Calculated properties

Gd15LuCu16O48(01-12) surface in No. 146; r²SCAN (remark: perhaps lowered by a distortion); surface formation energy: 1.5 J/m²
SrLaMnTaO6 in No. 4; r²SCAN; max. atomic moment: 4.15 μ_B; volume magnetization μ0M: 0.00 T; energetic preference for ferromagnetism over the lowest-lying alternative ordering: -8 meV per magnetic atom
Th5Pb4(10-10) surface in No. 193; r²SCAN; WF: 3.9 eV
half-Heusler NbFeSb, Co_Fe defect; a hydrogen-like model (on r2SCAN's band mass) (remark: a hydrogen-like estimate); EC − ED of the dopant: 0.00 eV; depth of the deepest CTL from the closest band edge: 0.00 eV